{"formula": "NaLiTlPO4", "sg": "I-4", "xc": "WC", "remark": "doubtful", "hole mass (harmonic mean over directions) [m_e]": 1.104}